Simulation summary

Calculations on CdCuGe2P3As in P1 with MACE-MPA-0 (machine-learned potential) yield an average volume per atom of 21.8 Å³ per atom. With DFT-PBEsol, we obtain for HfGeSi2O8 in P3 (+1.6% biaxial strain in the (0001) plane) an average volume per atom of 19.3 Å³ per atom. With DFT-r2SCAN, we obtain for Mo3GeSi5 in I4mm (+2% equibiaxial strain in (110)) an average volume per atom of 14.1 Å³ per atom. Calculations on Ag2SnS2Te in Imm2 with DFT-r2SCAN yield an average volume per atom of 27.3 Å³ per atom.